Simulation summary

C on the P site (8-fold site) in La2Cu2P3 (P-1) (on 1 of 12 sublattice sites) was studied in LDA (remark: doubtful: it includes the strain energy of another functional's geometry), where its substitutional energy equals 3.5 eV.
Within r2SCAN, Zr on the Ta site (site 1 of 3) in Ta3Nb2C2N3 (P3m1) (on 1 of 12 sublattice sites) is found to have a substitutional energy of 0.4 eV.
Within r2SCAN, Cr on the Mn site in Zr2VMnGe2 (P-4m2) (on 1 of 4 sublattice sites) (remark: doubtful) is found to have a substitutional energy of 0.3 eV.
Within SevenNet-l3i5 (machine-learned potential), Ti on the Zr site in Mg3Zr2 (R-3m) (on 1 of 14 sublattice sites) is found to have a substitutional energy of 0.1 eV.
Within PBEsol, Ir on the vanadium site in A15 V3Co (on 1 of 24 sublattice sites) is found to have a substitutional energy of -0.6 eV.
Within HSE06, Pb on the Sn site in pyrite-type tin(IV) oxide (Pa-3) (on 1 of 8 sublattice sites) is found to have a substitutional energy of 2.8 eV.
Al on the Si site (site 1 of 4) in Ge5Si4C (Imm2) (on 1 of 20 sublattice sites) was studied in r²SCAN+SOC (remark: doubtful: it includes the strain energy of another functional's geometry), where its substitutional energy equals -0.3 eV.
Within HSE06, Si on the As site (site 2 of 3) in CuSn2As3 (Cc) (on 1 of 18 sublattice sites) (remark: doubtful: it includes the strain energy of another functional's geometry) is found to have a substitutional energy of 0.9 eV.
Within SevenNet-0 (machine-learned potential), Sn on the Co site in RhCo8S8 (I4/mmm) (on 1 of 16 sublattice sites) is found to have a substitutional energy of 1.8 eV.
P on the As site in NaCl-type indium monoarsenide (on 1 of 16 sublattice sites) was studied in PBEsol, where its substitutional energy equals 0.1 eV.
Pb on the Sn site in Ag3In4Sn (P3m1) (on 1 of 4 sublattice sites) was studied in HSE06 (remark: doubtful: it includes the strain energy of another functional's geometry), where its substitutional energy equals 0.0 eV.
As on the Ge site in Ti5Ge2Bi (Fmmm) (on 1 of 8 sublattice sites) was studied in r²SCAN-L (remark: doubtful: it includes the strain energy of another functional's geometry), where its substitutional energy equals -0.7 eV.
Within MS-PBEl, Ag on the Ir site in IrPd3Al4 (R3) (on 1 of 4 sublattice sites) (remark: doubtful: it includes the strain energy of another functional's geometry) is found to have a substitutional energy of 0.9 eV.
Hf on the Zr site (site 1 of 2) in Zr3N2 (C2/m) (on 1 of 21 sublattice sites) was studied in PBEsol, where its substitutional energy equals 0.1 eV.
Lu on the Ag site in L12 Pt3Ag (Pm-3m) (on 1 of 8 sublattice sites) was studied in rev-vdW-DF2 (remark: doubtful: it includes the strain energy of another functional's geometry), where its substitutional energy equals -4.3 eV.
Cd on the In site in β-indium(II) selenide (on 1 of 16 sublattice sites) was studied in r²SCAN+rVV10 (remark: doubtful), where its substitutional energy equals 0.9 eV.
Se on the N site in Hf3Zn3N (Fd-3m) (on 1 of 4 sublattice sites) was studied in r²SCAN+SOC (remark: doubtful: it includes the strain energy of another functional's geometry), where its substitutional energy equals 3.5 eV.
Ge on the Al site (next to 6 Pt and 6 W) in WPtAl (I-4m2) (on 1 of 8 sublattice sites) was studied in HSE06, where its substitutional energy equals 1.0 eV.
Sb substituting for Te (site 3 of 4) in MgCd5S2Te4 (P3m1) (1 in 12) was studied in PET-OMat-S+D3(BJ) (machine-learned potential), where its substitutional energy equals 1.5 eV.
Within optB88-vdW, Pb on the Ta site in 1T-tantalum disulphide (on 1 of 18 sublattice sites) (remark: doubtful: it includes the strain energy of another functional's geometry) is found to have a substitutional energy of 4.0 eV.
Within HSE06, Ir substituting for Cu (site 2 of 2) in Cu2ZnGeTe4 (I-4) (1 in 8) (remark: doubtful: a missing or small moment may come from starting with too little spin, or none) is found to have a substitutional energy of 2.0 eV.
Li substituting for Zn in TiCu4ZnAl2 (P4/mmm) (1 in 4) was studied in PET-OMat-S (machine-learned potential), where its substitutional energy equals -0.4 eV.
Zr on the Pt site in VPt3 (Pm-3m) (on 1 of 24 sublattice sites) was studied in SevenNet-l3i5 (machine-learned potential), where its substitutional energy equals -1.3 eV.
Within optPBE-vdW, Ta on the Hf site (site 1 of 2) in Hf3FePt12 (P4/mmm) (on 1 of 6 sublattice sites) (remark: doubtful: it includes the strain energy of another functional's geometry) is found to have a substitutional energy of 1.8 eV.